Formula, Space group, System, Functional, Result
Ir4Fe, C2/m, -, optB88-vdW, average DOS within approximately ±0.4 eV of the Fermi level 0.999 states/eV per atom; largest local magnetic moment (spin contribution) 2.260 μB
AlGa6N6As, R3m, pressure: 2 GPa, GGA-PBEsol, average DOS within approximately ±0.4 eV of the Fermi level 0.141 states/eV per atom
ordered ScAs0.5Sb0.5, P4/mmm, -, HSE, average DOS within approximately ±0.4 eV of the Fermi level 0.102 states/eV per atom
Nb2La5O12, C2/m, "+2.25% strain along [100], no Poisson relaxation", r²SCAN, average DOS within approximately ±0.4 eV of the Fermi level 0.107 states/eV per atom; energy difference ΔE with respect to the unstrained lattice 5.335 meV atom⁻¹; uniaxial tensile stress (negative in compression) 5.121 GPa
NiCr5Nb6, Immm, -, r²SCAN, average DOS within approximately ±0.4 eV of the Fermi level 0.905 states/eV per atom
NiCr3P4, Cm, -, GGA-PBEsol, average DOS within approximately ±0.4 eV of the Fermi level 0.799 states/eV per atom; spin polarization P close to the Fermi level 4.35 %; largest local magnetic moment (spin contribution) 0.854 μB; energy per atom referenced to the Pm atomic arrangement 37.00 meV atom⁻¹
PdCaGe, P2_1/c, at the lattice parameters of CaPdSi, AM05, average DOS within approximately ±0.4 eV of the Fermi level 0.406 states/eV per atom
ordered Sn0.375Si0.625C, P3m1, -, OFR2, average DOS within approximately ±0.4 eV of the Fermi level 0.193 states/eV per atom
Ag2LiF4, Fd-3m, -, r²SCAN, average DOS within approximately ±0.4 eV of the Fermi level 1.415 states/eV per atom
CoPt7, Fm-3m, spins alternating (001) planes, r²SCAN, average DOS within approximately ±0.4 eV of the Fermi level 1.107 states/eV per atom; largest local magnetic moment (spin contribution) 2.402 μB
Zr5HfSe6, P-62m, -, TM, average DOS within approximately ±0.4 eV of the Fermi level 0.430 states/eV per atom
PtRu5CoTa5, Imm2, -, GGA-PBEsol, average DOS within approximately ±0.4 eV of the Fermi level 0.782 states/eV per atom